First-principles data

r2SCAN+rVV10 predicts that a Si atom (bonded to 3 H and N) of intact adsorbed SiH3(NiPr2) on bare β-Si3N4(0001) (coverage 0.67 per nm²) (remark: the surface is metastable, as it has a lower form; at best metastable, as a reacted form is lower) has a shortest bond length Si-H of 1.47 Å, a longest bond length Si-H of 1.58 Å, a bond length Si-N of 1.70 Å and a height above the adsorbate-free surface's top heavy atom of 2.3 Å.
r2SCAN+rVV10 predicts that a Si atom (bonded to 3 H and N, and to O of the surface) of intact adsorbed SiH3(NMe2) on clean MgO(100) (coverage 0.71 × 10¹⁴ cm⁻²) has a shortest bond length Si-H of 1.53 Å, a longest bond length Si-H of 1.57 Å, a bond length Si-N of 1.79 Å, a bond length Si-O (to the surface) of 1.72 Å and a height above the adsorbate-free surface's top heavy atom of 1.8 Å.
r2SCAN+rVV10 predicts that a Si atom (in ClH2Si; bonded to 2 H and Cl, and to C of the surface) of reacted SiH2Cl2 (split into ClH2Si (on C and Si) and Cl (on Si)) on bare 4H-SiC(11-20) (coverage 0.93 per nm²) (remark: other products may be lower) has a shortest bond length Si-H of 1.47 Å, a longest bond length Si-H of 1.51 Å, a bond length Si-Cl of 2.15 Å, a bond length Si-C (to the surface) of 1.83 Å and a height above the adsorbate-free surface's top heavy atom of 1.5 Å.